DFT results

ScCoGa3 (space group Pm-3m); LDA; electronic density of states near the Fermi level (within about 0.4 eV) 0.488 states/eV per atom
Zr6VSb2 (space group P-62m); MACE-MPA-0 (machine-learned potential); V/N 22 Å³/atom
Hg10SSeTe8 (space group P1), neutral Hg vacancy (site 2 of 10), 40-atom cell, from the pure elements; HSE06 (remark: doubtful: it includes the strain energy of another functional's geometry); formation enthalpy 1.9 eV
Ti2GaN (space group P63/mmc), Hf_Ti, on 1 of 16 sublattice sites; r2SCAN+rVV10; electronic density of states near the Fermi level (within about 0.4 eV) 0.414 states/eV per atom